Simulation summary

With binary-encounter-Bethe (BEB) theory on G0W0 levels//ωB97X-D3(BJ), we obtain for gaseous Si(SiMe3)Cl2 (name: dichloro(trimethylsilyl)silicon) (remark: this method missed its lab check) a total electron ionization (EI) cross-section maximum of 23.5 Å².
With binary-encounter-Bethe (BEB) theory on Hartree-Fock orbitals with an ωB97M-V threshold, we obtain for gaseous SiH2(OMe)2 (name: dimethoxysilane) (remark: this method missed its lab check) a total electron ionization (EI) cross-section maximum of 11.7 Å².
With binary-encounter-Bethe (BEB) theory on Hartree-Fock orbitals with an ωB97M-V threshold, we obtain for gaseous SiH3(SH) (name: (sulfanyl)silane) (remark: this method missed its lab check) a total electron ionization (EI) cross-section maximum of 8.30 Å².
With binary-encounter-Bethe (BEB) theory on G0W0 levels//ωB97X-D3(BJ), we obtain for gaseous SiH3(NCO) (name: (isocyanato)silane) (remark: this method missed its lab check) a total electron ionization (EI) cross-section maximum of 8.65 Å².
Calculations on gaseous SiPh(OMe) (name: methoxo(phenyl)silicon) with binary-encounter-Bethe (BEB) theory on Hartree-Fock orbitals with an ωB97M-V threshold (remark: this method missed its lab check) yield a total electron ionization (EI) cross-section maximum of 20.2 Å².
Calculations on gaseous SnCl3(acac) (name: (acetylacetonato)trichlorotin) with binary-encounter-Bethe (BEB) theory on Hartree-Fock orbitals with an ωB97M-V threshold (remark: this method missed its lab check) yield a total electron ionization (EI) cross-section maximum of 24.9 Å².
With binary-encounter-Bethe (BEB) theory on Hartree-Fock orbitals with an ωB97M-V threshold, we obtain for gaseous BaS (name: barium monosulfide) (remark: this method missed its lab check; too low, as an outer core shell is left out) a total electron ionization (EI) cross-section maximum of 14.8 Å².
Calculations on gaseous MoCl2(OH) (name: dichloro(hydroxo)molybdenum) with binary-encounter-Bethe (BEB) theory on G0W0 levels//ωB97X-D3(BJ) (remark: not checked against measurements) yield a total electron ionization (EI) cross-section maximum of 14.1 Å² and an electron impact energy at maximum σ_ion of 72 eV.
Calculations on gaseous GeH2Et2 (name: diethylgermane) with binary-encounter-Bethe (BEB) theory on G0W0 levels//ωB97X-D3(BJ) (remark: this method missed its lab check) yield a total electron ionization (EI) cross-section maximum of 16.7 Å².
With binary-encounter-Bethe (BEB) theory on G0W0 levels//ωB97X-D3(BJ), we obtain for gaseous BH2(OEt) (name: ethoxyborane) (remark: this method missed its lab check) a total electron ionization (EI) cross-section maximum of 9.82 Å².
With binary-encounter-Bethe (BEB) theory on G0W0 levels//ωB97X-D3(BJ), we obtain for gaseous Ga(NH2)3 (name: triamidogallium) (remark: this method missed its lab check) a total electron ionization (EI) cross-section maximum of 11.5 Å².
Calculations on gaseous Ir(SiH3)(CO) (name: carbonyl(silyl)iridium) with binary-encounter-Bethe (BEB) theory on G0W0 levels//ωB97X-D3(BJ) (remark: not checked against measurements) yield a total electron ionization (EI) cross-section maximum of 15.5 Å² and an electron impact energy at maximum σ_ion of 68 eV.
Calculations on gaseous AsI3 (name: arsenic triiodide) with binary-encounter-Bethe (BEB) theory on G0W0 levels//ωB97X-D3(BJ) (remark: this method missed its lab check) yield a total electron ionization (EI) cross-section maximum of 21.1 Å².
Calculations on gaseous AlCl(NHtBu) (name: (tert-butylamido)chloroaluminium) with binary-encounter-Bethe (BEB) theory on G0W0 levels//ωB97X-D3(BJ) (remark: this method missed its lab check) yield a total electron ionization (EI) cross-section maximum of 20.8 Å².
With binary-encounter-Bethe (BEB) theory on Hartree-Fock orbitals with an ωB97M-V threshold, we obtain for gaseous TeMe2 (name: dimethyltellurium) (remark: this method missed its lab check) a total electron ionization (EI) cross-section maximum of 11.5 Å².
Calculations on gaseous Si(O)MeCl (name: chloro(methyl)oxosilicon) with binary-encounter-Bethe (BEB) theory on Hartree-Fock orbitals with an ωB97M-V threshold (remark: this method missed its lab check) yield a total electron ionization (EI) cross-section maximum of 9.71 Å².